1. monoclinic LiCuFe₄O₈ (lithium copper iron oxide) (C2/m): r2SCAN maximum local magnetic moment 3.78 μ_B, saturation magnetic polarisation Js 0.16 T, absolute spin polarisation at the Fermi level 3 %, energy of the lowest non-ferromagnetic order relative to the ferromagnetic state -271 meV per magnetic atom